- gas-phase reaction Ga(NMe2)2(OH) → Ga(NMe2)2 + OH: a collision-limit estimate on ωB97M(2)//PBE0-D3(BJ) (remark: not checked against measurements) upper bound on log10(k∞/s⁻¹) at 200 °C -30.9, upper bound on log10(k∞/s⁻¹) at 300 °C -22.4, upper bound on log10(k∞/s⁻¹) at 400 °C -16.4
- gas-phase reaction Ag(hfac)(PH3) → Ag(hfac) + PH3, hfac: hexafluoroacetylacetonato: a collision-limit estimate on ωB97M-V//PBE0-D3(BJ) (remark: not checked against measurements) upper bound on log10(k∞/s⁻¹) at 200 °C 4.2, upper bound on log10(k∞/s⁻¹) at 300 °C 6.4, upper bound on log10(k∞/s⁻¹) at 400 °C 7.9
- gas-phase reaction Zr(NMe2) → Zr + NMe2: a collision-limit estimate on ωB97M-V//PBE0-D3(BJ) (remark: not checked against measurements; a ground state's spin is unsure; spin-orbit coupling is treated only roughly) upper bound on log10(k∞/s⁻¹) at 200 °C -19.5, upper bound on log10(k∞/s⁻¹) at 300 °C -13.1, upper bound on log10(k∞/s⁻¹) at 400 °C -8.7
- the gas-phase reaction SnHMe3 → SnMe3 + H: a collision-limit estimate on r²SCAN-D4//PBE0-D3(BJ) (remark: not checked against measurements) upper bound on log10(k∞/s⁻¹) at 200 °C -17.2, upper bound on log10(k∞/s⁻¹) at 300 °C -11.3, upper bound on log10(k∞/s⁻¹) at 400 °C -7.1
- gas-phase reaction La(mmp)3 → La(mmp)2 + mmp, mmp: 1-methoxy-2-methyl-2-propoxo: a collision-limit estimate on ωB97M(2)//PBE0-D3(BJ) (remark: not checked against measurements; the functionals disagree widely) upper bound on log10(k∞/s⁻¹) at 200 °C -37.1, upper bound on log10(k∞/s⁻¹) at 300 °C -26.9, upper bound on log10(k∞/s⁻¹) at 400 °C -19.8
- gas-phase reaction AsMe2(NH2) → AsMe2 + NH2: a collision-limit estimate on PBE0-D3(BJ) (remark: not checked against measurements) upper bound on log10(k∞/s⁻¹) at 200 °C -12.9, upper bound on log10(k∞/s⁻¹) at 300 °C -7.5, upper bound on log10(k∞/s⁻¹) at 400 °C -3.8
- the gas-phase reaction SnMe3(OiPr) → SnMe2(OiPr) + Me: a collision-limit estimate on ωB97M-V//PBE0-D3(BJ) (remark: not checked against measurements) upper bound on log10(k∞/s⁻¹) at 200 °C -13.4, upper bound on log10(k∞/s⁻¹) at 300 °C -7.9, upper bound on log10(k∞/s⁻¹) at 400 °C -4.0
- gas-phase reaction ScCp2(SH) → ScCp2 + SH: a collision-limit estimate on ωB97M(2)//PBE0-D3(BJ) (remark: not checked against measurements) upper bound on log10(k∞/s⁻¹) at 200 °C -24.5, upper bound on log10(k∞/s⁻¹) at 300 °C -17.1, upper bound on log10(k∞/s⁻¹) at 400 °C -11.9
- gas-phase reaction GaCl2(NHMe) → GaCl2 + NHMe: a collision-limit estimate on ωB97M(2)//PBE0-D3(BJ) (remark: not checked against measurements) upper bound on log10(k∞/s⁻¹) at 200 °C -18.7, upper bound on log10(k∞/s⁻¹) at 300 °C -12.2, upper bound on log10(k∞/s⁻¹) at 400 °C -7.6
- gas-phase reaction SiH3(Me-amd) → SiH3 + Me-amd, Me-amd: N,N'-dimethylacetamidinato: a collision-limit estimate on ωB97M(2)//PBE0-D3(BJ) (remark: not checked against measurements) upper bound on log10(k∞/s⁻¹) at 200 °C -24.2, upper bound on log10(k∞/s⁻¹) at 300 °C -16.7, upper bound on log10(k∞/s⁻¹) at 400 °C -11.4
- gas-phase reaction [Ge(OH)2]2 → 2 Ge(OH)2: a collision-limit estimate on CCSD(T)//PBE0-D3(BJ) (remark: not checked against measurements) upper bound on log10(k∞/s⁻¹) at 200 °C 8.8, upper bound on log10(k∞/s⁻¹) at 300 °C 10.5, upper bound on log10(k∞/s⁻¹) at 400 °C 11.6
- gas-phase reaction SiCpMe3 → SiMe3 + Cp: a collision-limit estimate on CCSD(T)//PBE0-D3(BJ) (remark: not checked against measurements) upper bound on log10(k∞/s⁻¹) at 200 °C -15.8, upper bound on log10(k∞/s⁻¹) at 300 °C -9.6, upper bound on log10(k∞/s⁻¹) at 400 °C -5.3